Computed values

- Ni2PdBi4 [C2/m, #12]: r2SCAN absorption of a small sphere in water (400 to 700 nm) 15 μm²/μm³, absorption of a small sphere in water (700 to 1350 nm) 3.8 μm²/μm³
- MoSI [F-43m, #216]: r2SCAN field gradient Vzz (Mo) 1.61 ×10²¹ V/m², field gradient's asymmetry (Mo) 0.00, quadrupole coupling size (Mo) 0.854 MHz, highest NQR line (Mo) 0.256 MHz, field gradient Vzz (S) -4.55 ×10²¹ V/m², field gradient's asymmetry (S) 0.00